adsorbate-free (111) surface of CoSi2 with Si/Co/Si as its top three atomic layers, surface Si atom (bonded to 3 Co and 3 Si, and to F of the adsorbate; 0.1 Å below the adsorbate-free surface's top heavy atom; one of 2 alike) beside reacted XeF2 (split into Xe (with no bond to the surface) and 2 × F (on Si)), surface coverage 0.91 nm⁻²; r²SCAN+rVV10 (remark: other products may be lower); shortest bond length Si-Co 2.29 Å; longest bond length Si-Co 2.32 Å; shortest bond length Si-Si 2.53 Å; longest bond length Si-Si 2.57 Å; bond length Si-F (to the adsorbate) 1.61 Å